rVV10 gives Ga₂Ge₂Te₅ (space group #164) (+2.4% biaxial strain in the (0001) plane, other dimensions held) a mean in-plane stress, positive in tension of 2.045 GPa.
HSE06@PBE gives Al₅GaSb₆ (space group #156) a calculated smallest direct gap of 1.268 eV.